Formula & Symmetry & Functional & Modulus of rigidity (G) [GPa] & Young's modulus E [GPa] \\
\hline
W2Si & I4/mcm & DFT (r2SCAN) & 147 & 378 \\